First-principles data

PBEsol ΔSCF on r2SCAN geometries predicts that aluminum-site technetium in sapphire (Al₂O₃) (charge -2, atom: Al with 6 O at 1.91 to 1.96 Å, 2.5 Å from the defect) (remark: such values missed their lab check, which had only other elements) has an Al 2p binding energy shift with respect to the pristine bulk of -1.14 eV.
r2SCAN ΔSCF gives a hydrogen–nitrogen defect pair (Hᵢ–Nᵢ) in wurtzite AlN (charge 0, atom: Al with 5 N at 1.87 to 2.10 Å, 1.9 Å from the defect) (remark: such values missed their lab check, which had only other elements) an Al 2p binding energy shift with respect to the pristine bulk of 0.07 eV, an initial-state component of the aluminum 2p XPS chemical shift, referenced to the defect-free host of 0.07 eV and a final-state contribution to the Al 2p core-level shift relative to the perfect crystal of 0.00 eV.